Compound, Theory, Remark, log10(k∞/k_coll) at 100 °C, log10(k∞/k_coll) at 200 °C, log10(k∞/k_coll) at 300 °C, log10(k∞/k_coll) at 400 °C
gas-phase addition Mo((CH3)3CN)2(N(CH3)2)2 + N2H4 -> Mo((CH3)3CNH)((CH3)3CN)(N(CH3)2)2(NH2NH), transition-state theory with Eckart tunneling on ωB97M-V//ωB97X-D3(BJ), not checked against measurements; may be far slower at low pressure, -20.3, -17.6, -15.7, -14.3